According to LC-ωPBE-D3(BJ)/SMD//B3LYP-D4 with no outer waters and a literature proton hydration energy, [Zn(NH3)(H2O)5]²⁺ = [Zn(NH3)(OH)(H2O)3]⁺ + H2O + H⁺ (aqueous) (remark: the same calculation in ωB97M-V/SMD missed its lab check; the method's mean absolute error on like measurements is 4.1 log units) has a −log₁₀ Ka (T = 25 °C) of 8.3.

According to ωB97M-V/SMD//B3LYP-D4 with no outer waters and a literature proton hydration energy, H⁺ release from [Ir(H2O)6]³⁺ to form [Ir(OH)(H2O)5]²⁺ in aqueous solution (remark: this method missed its lab check; the method's mean absolute error on like measurements is 4.1 log units) has a −log₁₀ Ka (T = 25 °C) of -3.6 and a standard reaction Gibbs energy at 25 °C of -20.7 kJ/mol.

According to ωB97M-V/SMD//B3LYP-D4 with no outer waters and a literature proton hydration energy, H⁺ release from [Co(NH3)4(H2O)2]³⁺ to form [Co(NH3)4(OH)(H2O)]²⁺ in aqueous solution (remark: this method missed its lab check; the method's mean absolute error on like measurements is 4.1 log units) has a −log₁₀ Ka (T = 25 °C) of -0.1 and a standard reaction Gibbs energy at 25 °C of -0.6 kJ/mol.

At the r2SCAN-D4/SMD//B3LYP-D4 with 12 explicit outer waters level, the aqueous ionization of [Al(C2H6O7P2)(H2O)5]⁺ to [Al(C2H5O7P2)(H2O)4] and H⁺ accompanied by H2O loss (ligand, in any protonation state: 1-hydroxyethane-1,1-diphosphonate) (remark: the same calculation in ωB97M-V/SMD missed its lab check; the method's mean absolute error on like measurements is 2.6 log units) shows a −log₁₀ Ka (T = 25 °C) of -0.8.

According to LC-ωPBE-D3(BJ)/SMD//B3LYP-D4 with no outer waters and a literature proton hydration energy, [Hg(OH)2(H2O)] = [Hg(OH)3]⁻ + H⁺ in aqueous solution (remark: the same calculation in ωB97M-V/SMD missed its lab check; the method's mean absolute error on like measurements is 4.1 log units) has a −log₁₀ Ka (T = 25 °C) of 22.4.

At the ωB97M-V/SMD//B3LYP-D4 with 12 explicit outer waters level, C6H7O7⁻ = C6H6O7²⁻ + H⁺ in water (ligand, in any protonation state: citrate) (remark: the method's mean absolute error on like measurements is 1.1 log units) shows a −log₁₀ Ka (T = 25 °C) of 6.1 and a standard reaction Gibbs energy at 25 °C of 35.1 kJ/mol.

According to DLPNO-CCSD(T)/CBS//B3LYP-D4 plus ωB97M-V/SMD solvation with no outer waters and a literature proton hydration energy, the aqueous equilibrium [BF2(OH)(H2O)] ⇌ [BF2(OH)2]⁻ + H⁺ (remark: the same calculation in ωB97M-V/SMD missed its lab check; the method's mean absolute error on like measurements is 4.4 log units) has a −log₁₀ Ka (T = 25 °C) of 0.1.

At the PBE0-D3(BJ)/SMD//B3LYP-D4 with no outer waters and a literature proton hydration energy level, the aqueous hydrolysis step [GeF2(OH)3]⁻ + H2O → [GeF2(OH)4]²⁻ + H⁺ (remark: the same calculation in ωB97M-V/SMD missed its lab check; the method's mean absolute error on like measurements is 4.1 log units) shows a −log₁₀ Ka (T = 25 °C) of 20.4.

At the ωB97M-V/C-PCM//B3LYP-D4 with no outer waters and a literature proton hydration energy level, the aqueous hydrolysis step [SbF3(OH)]⁻ + H2O → [SbF3(OH)2]²⁻ + H⁺ (remark: the same calculation in ωB97M-V/SMD missed its lab check) shows a −log₁₀ Ka (T = 25 °C) of 18.9.

According to ωB97M-V/SMD//B3LYP-D4 with 12 explicit outer waters, [Al(C6H5O7)(H2O)3] = [Al(C6H5O7)(OH)(H2O)2]⁻ + H⁺ in aqueous solution (ligand, in any protonation state: citrate) (remark: this method missed its lab check; the method's mean absolute error on like measurements is 1.6 log units) has a −log₁₀ Ka (T = 25 °C) of 5.4 and a standard reaction Gibbs energy at 25 °C of 31.1 kJ/mol.

At the DLPNO-CCSD(T)/CBS//B3LYP-D4 plus ωB97M-V/SMD solvation with no outer waters and a literature proton hydration energy level, C5H9NO2(aq) ⇌ H⁺(aq) + C5H8NO2⁻(aq) (ligand, in any protonation state: L-prolinate) (remark: the same calculation in ωB97M-V/SMD missed its lab check; the method's mean absolute error on like measurements is 3.2 log units) shows a −log₁₀ Ka (T = 25 °C) of 13.3.

At the PBE0-D3(BJ)/SMD//B3LYP-D4 with 12 explicit outer waters level, [TaCl(OH)4(H2O)] = [TaOCl(OH)3(H2O)]⁻ + H⁺ in aqueous solution (remark: the same calculation in ωB97M-V/SMD missed its lab check; the method's mean absolute error on like measurements is 2.2 log units) shows a −log₁₀ Ka (T = 25 °C) of 2.6.

According to ωB97M-V/SMD//B3LYP-D4 with 12 explicit outer waters, C4H6O5(aq) ⇌ H⁺(aq) + C4H5O5⁻(aq) (ligand, in any protonation state: L-malate) (remark: the method's mean absolute error on like measurements is 1.1 log units) has a −log₁₀ Ka (T = 25 °C) of 6.0 and a standard reaction Gibbs energy at 25 °C of 34.2 kJ/mol.

At the ωB97M-V/SMD//B3LYP-D4 with no outer waters and a literature proton hydration energy level, the aqueous equilibrium [Ce(NH3)(H2O)8]³⁺ ⇌ [Ce(NH3)(OH)(H2O)6]²⁺ + H2O + H⁺ (remark: this method missed its lab check; the method's mean absolute error on like measurements is 4.1 log units) shows a −log₁₀ Ka (T = 25 °C) of 6.8 and a standard reaction Gibbs energy at 25 °C of 38.9 kJ/mol.

According to ωB97M-V/SMD//B3LYP-D4 with no outer waters and a literature proton hydration energy, the aqueous acid–base equilibrium [ReO3F(H2O)2] ⇌ [ReO3F(OH)]⁻ + H⁺ + H2O (remark: this method missed its lab check; the method's mean absolute error on like measurements is 4.1 log units) has a −log₁₀ Ka (T = 25 °C) of -2.4 and a standard reaction Gibbs energy at 25 °C of -13.7 kJ/mol.

According to PBE0-D3(BJ)/SMD//B3LYP-D4 with 12 explicit outer waters, C5H2F6O2(aq) ⇌ H⁺(aq) + C5HF6O2⁻(aq) (ligand, in any protonation state: hexafluoroacetylacetonate) (remark: the method's mean absolute error on like measurements is 1.6 log units) has a −log₁₀ Ka (T = 25 °C) of -3.0.

According to r2SCAN-D4/SMD//B3LYP-D4 with no outer waters and a literature proton hydration energy, [Zr(O2)(OH)2(H2O)2] = [Zr(O2)(OH)3(H2O)]⁻ + H⁺ in aqueous solution (ligand, in any protonation state: peroxide) (remark: the same calculation in ωB97M-V/SMD missed its lab check; the method's mean absolute error on like measurements is 4.0 log units) has a −log₁₀ Ka (T = 25 °C) of 7.3.

At the PBE0-D3(BJ)/SMD//B3LYP-D4 with no outer waters and a literature proton hydration energy level, [CrO2(OH)2] = [CrO3(OH)]⁻ + H⁺ in aqueous solution (remark: the same calculation in ωB97M-V/SMD missed its lab check; the method's mean absolute error on like measurements is 4.1 log units) shows a −log₁₀ Ka (T = 25 °C) of -2.7.

At the ωB97M-V/C-PCM//B3LYP-D4 with no outer waters and a literature proton hydration energy level, the aqueous ionization of [VO(OH)(H2O)4]⁺ to [VO(OH)2(H2O)2] and H⁺ accompanied by H2O loss (remark: the same calculation in ωB97M-V/SMD missed its lab check) shows a −log₁₀ Ka (T = 25 °C) of -0.6.

According to r2SCAN-D4/SMD//B3LYP-D4 with 12 explicit outer waters, [Co(C2H8N2)(H2O)4]2+ = [Co(C2H8N2)(OH)(H2O)3]+ + H+ (aqueous) (ligand, in any protonation state: ethylenediamine) (remark: the same calculation in ωB97M-V/SMD missed its lab check; the method's mean absolute error on like measurements is 2.6 log units) has a −log₁₀ Ka (T = 25 °C) of 7.4.

At the r2SCAN-D4/SMD//B3LYP-D4 with 12 explicit outer waters level, [WO2F2(H2O)2] = [WO2F2(OH)(H2O)]⁻ + H⁺ in aqueous solution (remark: the same calculation in ωB97M-V/SMD missed its lab check; the method's mean absolute error on like measurements is 2.6 log units) shows a −log₁₀ Ka (T = 25 °C) of 1.2.

According to ωB97M-V/SMD//B3LYP-D4 with no outer waters and a literature proton hydration energy, [Ta(O2)(OH)3(H2O)2] = [Ta(O2)(OH)4(H2O)]⁻ + H⁺ in aqueous solution (ligand, in any protonation state: peroxide) (remark: this method missed its lab check; the method's mean absolute error on like measurements is 4.1 log units) has a −log₁₀ Ka (T = 25 °C) of 4.9 and a standard reaction Gibbs energy at 25 °C of 28.2 kJ/mol.

According to PBE0-D3(BJ)/SMD//B3LYP-D4 with no outer waters and a literature proton hydration energy, the aqueous equilibrium C2H3O2S⁻ ⇌ C2H2O2S²⁻ + H⁺ (ligand, in any protonation state: thioglycolate) (remark: the same calculation in ωB97M-V/SMD missed its lab check; the method's mean absolute error on like measurements is 3.8 log units) has a −log₁₀ Ka (T = 25 °C) of 21.0.

According to r2SCAN-D4/SMD//B3LYP-D4 with 12 explicit outer waters, the aqueous equilibrium C8H6O4 ⇌ C8H5O4⁻ + H⁺ (ligand, in any protonation state: phthalate) (remark: the method's mean absolute error on like measurements is 2.0 log units) has a −log₁₀ Ka (T = 25 °C) of 1.0.